First-principles data

Ir(s) (Fm-3m), etch reaction Ir(s) + 2 HCl(g) + 2 PMe3(g) → IrCl2(PMe3)2(g) + H2(g) by r2SCAN+rVV10 → overall reaction energy per atom removed -1.33 eV
fluorinated wurtzite ZnO(10-10), with 11.9 F per nm², reaction Zn* + 2 F* + 2 Al(CH3)3(g) → Zn vacancy + Zn(CH3)2(g) + 2 AlF(CH3)2(g) at a top Zn atom (originally bonded to 4 F and 1 O), 1.34 nm² cell by ωB97M-V//r2SCAN+rVV10 (remark: r2SCAN+rVV10 missed its lab check on which materials etch; the surface is metastable, as it has a lower form) → overall reaction energy per atom removed 0.15 eV